r²SCAN gives Zn5AgY6 in Cmmm, orthorhombic a B0 of 66 GPa.
r²SCAN gives Zn2Rh5Cr in I4/mmm, tetragonal an electric field gradient Vzz at Cr of -2.02 ×10²¹ V/m², an electric field gradient asymmetry η at the chromium nucleus of 0.00, a modulus of the chromium nuclear quadrupole coupling e²Qq/h of 7.33 MHz, a highest zero-field quadrupole resonance frequency of the Cr nuclei of 3.66 MHz, an electric field gradient Vzz at Zn of -1.40 ×10²¹ V/m² and an electric field gradient asymmetry η at the zinc nucleus of 0.00.